First-principles data

WC run on Hf2CoNi3Si4 (space group C222) finished: net magnetic moment μ = 0.1 μB per atom